Within r2SCAN+U, Na3CoF6 (sodium hexafluorocobaltate(III)) (P-1) is found to have a volume per atom of 12.7 Å^3/atom.